We ran PBEsol on the (100) surface of ZrCoBC (P4/nmm) (6.7 Å film) and found that its surface formation energy is 3.14 J/m^2.

When Pb2SnS3 (010) (Pmmn) (18.6 Å slab) is calculated with BLYP (remark: doubtful: it includes the strain energy of another functional's geometry), the surface formation energy is 0.19 J/m^2.

We ran r2SCAN on MgTi2Mo (110) (P4/mmm) (4.5 Å slab) and found that its surface formation energy is 1.79 J/m^2.

When Ba4Ca8Al3Pb (Cm) is calculated with PET-OMat-S (machine-learned potential), the S-wave velocity of the polycrystalline material is 1.936 km s⁻¹ and the elastic-constant Debye temperature T_D is 187.5 K.